| crystal | space group | method | result |
|---|---|---|---|
| CaMg2I3Br3 | P31m | optB88-vdW | net magnetization 0.00 μ_B/atom |
| Li2MgCl4 | Pmn2_1 | PBEsol | crystallographic density Dx 1.80 g cm⁻³ |